Computed values

When C on Si's site with added H near the SiO₂/4H-SiC(11-20) interface (2.3 Å into the 4H-SiC from interface 1) is calculated with HISS (remark: one site in one model; the same calculation in HSE06 missed its lab check), the transition level above valence band of 4H-SiC (0/-1) is 3.16 eV.